Calculated properties

The band of the antisymmetric C-H stretch of CH3 bonded to C (2 modes per cell) at the reacting site before the step O-H* + O-Si(nPr)Cl2* → (O)2Si(nPr)Cl* + HCl (earlier: Si(nPr)Cl3 binds at O-H and loses Cl as HCl) on amorphous SiO2 with 4.1 OH/nm² (1.5 nm² cell) was studied in PBEsol (remark: not checked against measurements; one small patch, and a learned potential made the glass), where its infrared band strength per cell for out-of-plane polarisation equals 7.6 km/mol.